Computed values

Cd2TaPd9 [#123] / r2SCAN meta-GGA / near-Fermi-level density of states (DOS, window half-width ≈ 0.4 eV): 0.641 states/eV per atom